[PET-OMat-S (machine-learned potential)] Co2NiSi6 (I4/mmm), -2% biaxial strain in the (001) plane: total energy per atom referenced to zero strain = 5.917 meV/atom, average in-plane stress (tensile positive) = -3.668 GPa
[rev-vdW-DF2] NbW₂MoSe₈ (niobium tungsten molybdenum selenide) (Pmm2, orthorhombic), -1% uniaxial strain parallel to [001]: total energy per atom referenced to zero strain = 1.054 meV/atom, uniaxial stress (tension positive) = -1.660 GPa
[DFT-PBEsol] clinoenstatite (MgSiO3) (P21/c), +0.8% biaxial strain in the (010) plane: total energy per atom referenced to zero strain = 0.963 meV/atom, average in-plane stress (tensile positive) = 1.823 GPa
[DFT-r2SCAN] Al1 Cu1 S1 Se1 (R3m, rhombohedral), biaxially strained by -2.25% in the (11-20) plane: total energy per atom referenced to zero strain = 7.337 meV/atom, average in-plane stress (tensile positive) = -2.695 GPa
[PET-OMat-S (machine-learned potential)] YNi2Si2 (I4/mmm), +0.8% uniaxial strain along [100]: total energy per atom referenced to zero strain = 0.536 meV/atom, uniaxial stress (tension positive) = 1.454 GPa
[DFT-PBEsol] KLaTi₂O₆ (potassium lanthanum titanium oxide) (Amm2, orthorhombic), biaxially strained by -1% in the (001) plane: total energy per atom referenced to zero strain = 3.122 meV/atom, average in-plane stress (tensile positive) = -4.022 GPa
[DFT-PBEsol] Ge1 Mo1 O5 (Pmn2₁, orthorhombic), +1.5% uniaxial strain parallel to [010] (remark: doubtful): total energy per atom referenced to zero strain = 3.061 meV/atom
[DFT-r2SCAN] Ga1 O8 P2 Sc1 (P-4, tetragonal), biaxially strained by -2% in the (001) plane: total energy per atom referenced to zero strain = 1.013 meV/atom, average in-plane stress (tensile positive) = -0.478 GPa
[DFT-PBE] Ge1 O7 Si1 Y2 (Pm, monoclinic), biaxially strained by -2% in the (001) plane: total energy per atom referenced to zero strain = 7.062 meV/atom, average in-plane stress (tensile positive) = -4.138 GPa
[DFT-PBEsol] GaAlO₃ (gallium aluminum oxide) (R3c, rhombohedral), +2.4% biaxial strain in (0001), no Poisson relaxation: total energy per atom referenced to zero strain = 17.77 meV/atom, average in-plane stress (tensile positive) = 12.82 GPa
[PET-OMAD-S (machine-learned potential)] ZrTiH₂ (zirconium titanium hydride) (Pmmm, orthorhombic), biaxially strained by +1% in the (010) plane: total energy per atom referenced to zero strain = 1.051 meV/atom, average in-plane stress (tensile positive) = 1.504 GPa
[PBE+D3(BJ)] Hf1 S3 Se5 Sn3 (Pm, monoclinic), -2.25% biaxial strain in (001), no Poisson relaxation: total energy per atom referenced to zero strain = 11.44 meV/atom, average in-plane stress (tensile positive) = -3.432 GPa
[PET-MAD-S 1.6 (machine-learned potential)] BaFe₂S₃ (barium iron sulfide) (Cmcm, orthorhombic), -1.5% uniaxial strain parallel to [100]: total energy per atom referenced to zero strain = 0.947 meV/atom, uniaxial stress (tension positive) = -1.022 GPa
[rev-vdW-DF2] Sn2GeSe3 (P-3m1), -2.25% biaxial strain in the (0001) plane, other dimensions held: total energy per atom referenced to zero strain = 10.18 meV/atom, average in-plane stress (tensile positive) = -2.856 GPa
[PBE+D3] In2Ga2SbP3 (Cmm2), +3.6% shear strain between [100] and [010]: total energy per atom referenced to zero strain = 2.336 meV/atom, shearing stress (τ) = 0.808 GPa
[DFT-r2SCAN] wurtzite SiGe, -2.4% uniaxial strain parallel to [0001]: total energy per atom referenced to zero strain = 7.932 meV/atom, uniaxial stress (tension positive) = -5.036 GPa
[rigid-ion Morse (force field)] MgZnO₂ (magnesium zinc oxide) (Pmn2₁, orthorhombic), biaxially strained by -1% in the (001) plane: total energy per atom referenced to zero strain = 1.169 meV/atom, average in-plane stress (tensile positive) = -1.620 GPa
[PET-MAD-S 1.6 (machine-learned potential)] ZrTa₃Si₂ (zirconium tantalum silicide) (Pmc2₁, orthorhombic), biaxially strained by +1.5% in the (001) plane: total energy per atom referenced to zero strain = 7.038 meV/atom, average in-plane stress (tensile positive) = 4.327 GPa
[DFT-PBEsol] HfWO5 (Pmn21), -1.5% uniaxial strain along [100]: total energy per atom referenced to zero strain = 2.672 meV/atom, uniaxial stress (tension positive) = -3.861 GPa
[rev-vdW-DF2] Ge2 Sb1 Sc1 Te5 (P3m1, trigonal), biaxially strained by +2% in the (0001) plane: total energy per atom referenced to zero strain = 5.565 meV/atom, average in-plane stress (tensile positive) = 1.514 GPa
[CHGNet 0.3.0 (machine-learned potential)] 1T-PdTe₂, +3.6% biaxial strain in (0001), no Poisson relaxation: total energy per atom referenced to zero strain = 11.05 meV/atom, average in-plane stress (tensile positive) = 1.306 GPa
[DFT-PBEsol] SiGe9 (Imm2), -1.5% biaxial strain in the (100) plane: total energy per atom referenced to zero strain = 5.392 meV/atom, average in-plane stress (tensile positive) = -2.548 GPa
[MACE-MPA-0 (machine-learned potential)] HfZrO4 (P-4m2), +0.8% uniaxial strain along [110]: total energy per atom referenced to zero strain = 0.956 meV/atom, uniaxial stress (tension positive) = 3.302 GPa
[DFT (LDA)] Se1 Te1 Zn2 (P3m1, trigonal), biaxially strained by +1.5% in the (11-20) plane: total energy per atom referenced to zero strain = 3.899 meV/atom, average in-plane stress (tensile positive) = 1.681 GPa
[GFN1-xTB (tight binding)] Mo2 S3 Se1 (R3m, rhombohedral), biaxially strained by -2% in the (0001) plane (remark: doubtful: it relaxed to a cell whose proportions differ from the given one's by over 8%): total energy per atom referenced to zero strain = 8.466 meV/atom, average in-plane stress (tensile positive) = -3.858 GPa
[EAM (force field)] intermetallic NiPtAg₂Cu₄ (P4/mmm, tetragonal), biaxially strained by -1.2% in the (001) plane: total energy per atom referenced to zero strain = 0.654 meV/atom, average in-plane stress (tensile positive) = -0.598 GPa
[MEAM (force field)] intermetallic CoCu₃ (R-3m, rhombohedral), biaxially strained by -3% in the (11-20) plane: total energy per atom referenced to zero strain = 17.94 meV/atom, average in-plane stress (tensile positive) = -8.244 GPa
[PET-OMat-S (machine-learned potential)] O2 S3 Se1 Ti1 Zr1, two-dimensional crystal, ε_biax = +4% in plane: total energy per atom referenced to zero strain = 21.21 meV/atom, average in-plane stress (tensile positive) = 3.647 N/m
[MACE-MPA-0 (machine-learned potential)] Pb₂AlNbO₆ (lead aluminum niobium oxide) (P4/mmm, tetragonal), +2% biaxial strain in (001), no Poisson relaxation: total energy per atom referenced to zero strain = 11.93 meV/atom, average in-plane stress (tensile positive) = 7.086 GPa
[PET-OMAD-S (machine-learned potential)] ZrCo6Ge6 (P6/mmm), +0.8% biaxial strain in the (11-20) plane: total energy per atom referenced to zero strain = 1.905 meV/atom, average in-plane stress (tensile positive) = 2.974 GPa
[PET-OMat-S+D3(BJ) (machine-learned potential)] Hf1 S2 Se2 Sn1 (P3m1, trigonal), biaxially strained by -3% in the (0001) plane: total energy per atom referenced to zero strain = 20.87 meV/atom, average in-plane stress (tensile positive) = -4.762 GPa
[DFT-PBEsol] Mn₃SnC (manganese tin carbide) (Pm-3m, cubic), biaxially strained by -2.4% in the (111) plane (remark: doubtful): total energy per atom referenced to zero strain = 18.64 meV/atom